Computed values

r²SCAN gives Li2Cu(AsO4)(CO3) (P21/m, no. 11) a V/N of 11 Å³ per atom.

r²SCAN predicts that Mg3PtO2(BO3)2 (C2/m, no. 12) has a bulk modulus divided by modulus of rigidity of 1.99, a compressional wave velocity of 7.11 km s⁻¹, a transverse speed of sound of 3.90 km s⁻¹, a mean sound velocity vm of 4.34 km s⁻¹, a Debye temperature TD of 605 K and a glass limit of κ_lat of 1.8 W/(m·K).

r²SCAN predicts that Ta2Fe3Si (P63/mmc, no. 194) has an average interband contribution to Im(ε) in the 800–2500 nm range of 54.

r²SCAN gives Ba2Zn3In4Ge (P-4m2, no. 115) an abs(CQ) for Ge of 36.4 MHz and a highest zero-field quadrupole resonance frequency of the Ge nuclei of 6.06 MHz.

r²SCAN gives Sr3ZnGa2 (Cmmm, no. 65) a ratio of absorption cross-section to particle volume for a small sphere suspended in water at wavelengths of 400 to 700 nm of 32 μm²/μm³ and a ratio of absorption cross-section to particle volume for a small sphere suspended in water at wavelengths of 700 to 1350 nm of 6.4 μm²/μm³.

r²SCAN gives Mg2Rh5B2Sb (P4/mbm) a main component Vzz of the EFG tensor at Mg of 0.69 ×10²¹ V/m², a Mg quadrupolar asymmetry parameter ηQ of 0.03, an abs(CQ) for Mg of 3.34 MHz, a highest zero-field quadrupole resonance frequency of the Mg nuclei of 1.00 MHz, a main component Vzz of the EFG tensor at B of -0.40 ×10²¹ V/m² and a B quadrupolar asymmetry parameter ηQ of 0.83.

r²SCAN gives VCrIrPt (Pmmm, no. 47) an average interband contribution to Im(ε) in the 800–2500 nm range of 29.

r2SCAN+rVV10 gives In2UBr4F2 (C2/m, no. 12) a calculated direct gap Eg^dir of 1.42 eV and a calculated Eg (with SOC) of 1.18 eV.

r²SCAN gives CaIn2As2O7 (R32, no. 155) a main component Vzz of the EFG tensor at Ca of -1.69 ×10²¹ V/m², a Ca quadrupolar asymmetry parameter ηQ of 0.00, an abs(CQ) for Ca of 1.66 MHz, a highest zero-field quadrupole resonance frequency of the Ca nuclei of 0.356 MHz, a main component Vzz of the EFG tensor at In of -7.40 ×10²¹ V/m² and an In quadrupolar asymmetry parameter ηQ of 0.00.

r²SCAN predicts that Sc5HfAg4 (P4/mmm, no. 123) has a CIELAB lightness L* of 71, an a* (CIELAB colour) of 7, a CIELAB b* of -1 and a CIELAB chroma C* of 7.

r²SCAN predicts that Y2Ag3Cd3 (R3m, no. 160) has a DOS at the Fermi level of 0.51 per eV per atom.

r²SCAN predicts that TaMnRu2 (P4/mmm, no. 123) has a magnetic moment at the Ta site of -0.05 Bohr magnetons, a magnetic moment at the Mn site of 3.71 Bohr magnetons and a magnetic moment at the Ru site of 0.18 Bohr magnetons.